Computed values

When a (110) film of NbRuRhAl (about 8 Å thick, with Ti for the outermost Al) is calculated with hybrid DFT (HSE06), the work function is 4.6 eV. When a neutral He interstitial in RbTlC2O6 (R-3) (40-atom cell, from the pure elements) is calculated with PET-OMat-S (machine-learned potential), the defect formation energy is 0.2 eV. We ran hybrid DFT (HSE06) on Bi substituting for As in CaPd2PAs (I4mm) (1 in 9) and found that its N(E) within ~0.4 eV of EF is 0.310 states/eV per atom. We ran DFT-PBEsol on Cs2InCl5 (I4mm) and found that its effective mass of electrons is 0.61 m_e. When a neutral V_P center in Ba2BiCa2OP (I4mm) (35-atom cell) is calculated with DFT-PBEsol (remark: doubtful), the total magnetization of the cell is 0.500 μ_B and the maximum spin magnetic moment on a single atom is 0.015 μ_B. When a neutral V_As center (site 2 of 2) in As3La6Se2Te (P-1) (36-atom cell, from the pure elements) is calculated with hybrid DFT (HSE06) (remark: doubtful: it includes the strain energy of another functional's geometry), the defect formation energy is 4.4 eV. When a (0 1 0) slab of Ca2Mg3Au2Ga intermetallic (Cm) (4.4 Å film) is calculated with hybrid DFT (HSE06), the theoretical energy gap is 0.0 eV. When a (0 1 0) slab of ScBiS2 (scandium bismuth sulfide) (C2/c) (5.5 Å film) is calculated with DFT-PBEsol, the E_vac − E_VBM is 4.5 eV. When a neutral Mn_Co center in MnFe4CoNi2 intermetallic (P2/m) (32-atom cell) is calculated with DFT (r2SCAN), the N(E) within ~0.4 eV of EF is 0.852 states/eV per atom, the spin polarization around the Fermi energy is -49.95 %, the total magnetization of the cell is 68.77 μ_B and the maximum spin magnetic moment on a single atom is 3.209 μ_B. When YIrSn intermetallic (Pnma) is calculated with DFT (r2SCAN), the theoretical energy gap is 0.0 eV. When a (0 1 0) slab of Co2Ge3 (cobalt germanide) (C2/c) (9.9 Å film) is calculated with hybrid DFT (HSE06) (remark: doubtful: it includes the strain energy of another functional's geometry), the surface formation energy is 1.3 J/m^2. We ran DFT-PBEsol on a neutral V_As center in AsLa2Se (R-3m) (28-atom cell, from the pure elements) and found that its defect formation energy is 3.9 eV. We ran DFT-PBEsol on a (1 0 0) slab of Au7CuAl2 intermetallic (I4/mmm) (8.3 Å film) and found that its work function is 4.8 eV. We ran MS-B86bl on Fr3Ag3Sb2 (francium silver antimonide) (R-3m) and found that its theoretical largest Eg near the Fermi energy is 1.495 eV and its theoretical HOMO-LUMO gap is 1.495 eV. We ran SevenNet-l3i5 (machine-learned potential) on a (1 1 0) slab of Sc2NbZn intermetallic (P4/mmm) (4.3 Å film) and found that its surface formation energy is 0.7 J/m^2. We ran SevenNet-l3i5 (machine-learned potential) on Ta5Ga2C3 (tantalum gallium carbide) (R-3m) and found that its GH is 80.91 GPa, its Young's modulus E in the Hill approximation is 215.6 GPa, its second-order elastic constant C11 is 300.4 GPa, its second-order elastic constant C12 is 139.1 GPa, its second-order elastic constant C13 is 178.8 GPa and its second-order elastic constant C33 is 347.4 GPa. When a substitutional rubidium impurity at the potassium site in hexagonal K$_{2}$HfH$_{6}$ (P$\bar{6}$2m) (1-in-12 replacement) is calculated with hybrid DFT (HSE06), the lattice parameter along the a axis is 6.368 Å, the cell length c is 3.272 Å, the mean dopant–neighbour distance over the 9 closest atoms is 2.762 Å and the change in cell volume per atom is 0.937 %. When the (10-11) surface of ScInO (R-3m) (8.9 Å film) is calculated with DFT-PBEsol, the work function is 3.6 eV. When C7Mo2Si5 (R3m) is calculated with rVV10, the N(E) within ~0.4 eV of EF is 0.267 states/eV per atom. We ran DFT (LDA) on YNiGa2 intermetallic (Cmcm) and found that its N(E) within ~0.4 eV of EF is 0.444 states/eV per atom. We ran DFT (r2SCAN) on a neutral V_Zr center in ZrCuSi2 (zirconium copper silicide) (P4/nmm) (32-atom cell) and found that its average nearest-neighbor outward relaxation at the defect site is -0.042 Å and its largest host-atom relaxation distance is 0.087 Å. We ran HSE06+D3 on a 2D sheet of Se2Te (C2/m) (2 layers) and found that its E_vac − E_VBM is 5.5 eV. We ran DFT (r2SCAN) on a (1 1 0) slab of Ta8Ru intermetallic (I4/mmm) (20.7 Å film) and found that its surface formation energy is 2.7 J/m^2. We ran DFT-PBEsol on a neutral V_U center in UWB4 (uranium tungsten boride) (Cmmm) (24-atom cell) and found that its N(E) within ~0.4 eV of EF is 0.706 states/eV per atom, its spin polarization around the Fermi energy is 15.20 % and its maximum spin magnetic moment on a single atom is 0.718 μ_B.